[PBEsol] IrSbS in Pca2₁ (remark: without LO-TO splitting): top optical phonon = 361 cm⁻¹
[rev-vdW-DF2] MoSiGe in P3₂12, (0001)-plane biaxial strain: +1.5% (remark: without LO-TO splitting): top optical phonon = 344 cm⁻¹
[r²SCAN] B2 RhAl in Pm-3m, -2% biaxial strain in the (110) plane (remark: without LO-TO splitting): top optical phonon = 332 cm⁻¹
[r²SCAN] Sc₄Zr₂Bi₂ON in I4/mmm (remark: without LO-TO splitting): top optical phonon = 465 cm⁻¹
[HSE06] Y₃InN in Pm3̄m, (001)-plane biaxial strain: +0.75% (remark: without LO-TO splitting): top optical phonon = 413 cm⁻¹
[PET-OMat-S (machine-learned potential)] Ir₂NiAu₂ in R3̄m (remark: without LO-TO splitting): top optical phonon = 221 cm⁻¹
[SevenNet-l3i5+D3(BJ) (machine-learned potential)] Al₄NAs₂Sb in I4̄ (remark: without LO-TO splitting): top optical phonon = 584 cm⁻¹
[r²SCAN] InAlPSb in Pmm2, constrained to the InGaPSb lattice (remark: without LO-TO splitting): top optical phonon = 383 cm⁻¹
[PET-MAD-S 1.6 (machine-learned potential)] CaAg₂Ge₂ in I4/mmm, +1% strain applied along the [110] axis (remark: without LO-TO splitting): top optical phonon = 264 cm⁻¹
[PET-OMat-S (machine-learned potential)] NiAl₄Si in P4/mmm, constrained to the PtAl₄Si lattice (remark: without LO-TO splitting): top optical phonon = 332 cm⁻¹
[PBEsol] InGa6As5Sb2 in Imm2, at 1.5 GPa (remark: without LO-TO splitting): top optical phonon = 265 cm⁻¹
[r²SCAN] BeZn3Te4 in P-4m2, -2.4% biaxial strain in the (100) plane (remark: without LO-TO splitting): top optical phonon = 467 cm⁻¹